First-principles data

a single Sb adatom on Pt(100) was studied in transition-state theory on PBEsol with r²SCAN+rVV10's prefactor (remark: the same calculation in r2SCAN+rVV10 missed its lab check on barriers), where its single-path hopping rate in the most favourable direction at 25 °C equals 6.4e-09 s⁻¹, its single-path hopping rate in the most favourable direction at 100 °C equals 8.9e-05 s⁻¹, its single-path hopping rate in the most favourable direction at 250 °C equals 4.7 s⁻¹ and its single-path hopping rate in the most favourable direction at 400 °C equals 1900 s⁻¹.
a single fluorine adatom on bare WC(0001) ending in W was studied in transition-state theory on rev-vdW-DF2 with r²SCAN+rVV10's prefactor (remark: the same calculation in r2SCAN+rVV10 missed its lab check on barriers), where its single-path hopping rate in the most favourable direction at 25 °C equals 280000 s⁻¹, its single-path hopping rate in the most favourable direction at 100 °C equals 8.9e+06 s⁻¹, its single-path hopping rate in the most favourable direction at 250 °C equals 4.5e+08 s⁻¹ and its single-path hopping rate in the most favourable direction at 400 °C equals 4e+09 s⁻¹.
a single Ru adatom on Au(111) under 3% of biaxial tension was studied in transition-state theory on PBEsol with r²SCAN+rVV10's prefactor (remark: not checked against measurements; the adatom is metastable, as it's lower once it enters or rearranges the surface), where its single-path hopping rate in the most favourable direction at 25 °C equals 2.4e+10 s⁻¹ and its single-path hopping rate in the most favourable direction at 100 °C equals 6.3e+10 s⁻¹.
a single Co atom adsorbed on the Cu(111) surface at 1/4 ML Cl coverage was studied in transition-state theory on PBEsol (remark: not checked against measurements; the added element's arrangement is assumed; the prefactor is assumed, and may be tenfold off), where its single-path hopping rate in the most favourable direction at 25 °C equals 1.1e+09 s⁻¹, its single-path hopping rate in the most favourable direction at 100 °C equals 7.8e+09 s⁻¹, its single-path hopping rate in the most favourable direction at 250 °C equals 7.9e+10 s⁻¹ and its single-path hopping rate in the most favourable direction at 400 °C equals 3.1e+11 s⁻¹.